| compound | space group | system | functional | remark | result |
|---|---|---|---|---|---|
| PtAs2 | Pa-3 | - | DFT (PBEsol) | without LO-TO splitting | highest zone-center phonon frequency 280 cm⁻¹ |
| Ga<sub>3</sub>N<sub>2</sub>P | I-4m2, #119 | - | r2SCAN meta-GGA | - | formation energy -0.39 eV per atom |
| Na<sub>2</sub>BaSiTe<sub>4</sub> | I-42m, #121 | - | mBEEF | - | volume 36.0 Å³ per atom |
| CuHg<sub>2</sub>InSe<sub>4</sub> (copper mercury indium selenide) | I-4, #82 | biaxially strained by +0.5% in the (001) plane | r2SCAN meta-GGA | - | energy relative to the unstrained cell 0.199 meV/atom; mean in-plane stress, positive in tension 0.237 GPa |
| intermetallic TiNbRu<sub>2</sub> | P4/mmm, #123 | - | PET-OMAD-S (machine-learned potential) | - | bulk modulus 225 GPa |
| Tm2In | P63/mmc | at 4 GPa | HISS | doubtful: the cells may be in different spin or electronic states, so their differences needn't come from the stated change | net magnetic moment 1.00 μB per atom |
| intermetallic HfLu<sub>2</sub>Au | P4/mmm, #123 | - | WC+SOC | - | density of states within about 0.2 eV of the Fermi level 0.850 states/eV per atom; mean Fermi velocity 3.371 10⁵ m/s |
| V6IrAl | Pm-3 | - | DFT (PBEsol) | - | lowest optical phonon at the zone centre (negative if imaginary) 146.8 cm⁻¹; electron-phonon coupling constant λ 0.578; electrons' mean free path at 300 K 2.548 nm |